r2SCAN meta-GGA predicts that BaAg3Si (P4/nmm, #129) has a reflectivity at 450 nm of 52 %, a reflectivity at 550 nm of 56 %, a reflectivity at 633 nm of 55 % and a reflectivity at 650 nm of 55 %.
r2SCAN+rVV10 gives the 119Sn Mössbauer spectrum of PuSn2I6 (C2/m) a Sn Mössbauer shift δ (w.r.t. CaSnO3 or SnO2) of 4.04 mm/s, a quadrupole splitting (QS) at the Sn site of 0.13 mm/s, a principal EFG component V_zz at the Sn site of -1.53 ×10²¹ V/m² and an asymmetry parameter of the electric field gradient at Sn of 0.55.
HSE06 hybrid DFT gives Cs2RbSiF7 (Cmmm, #65) a calculated bandgap of 7.75 eV.
r2SCAN meta-GGA predicts that AmOF (R-3m, #166) has an occupation n_6d per Am atom of 1.1, a normalized first moment of the occupied Am 6d projected density of states about the VBM of -4.75 eV, an occupation n_5f per Am atom of 6.2, a normalized first moment of the occupied Am 5f projected density of states about the VBM of -0.60 eV, an occupation n_2p per O atom of 4.8 and a normalized first moment of the occupied O 2p projected density of states about the VBM of -3.54 eV.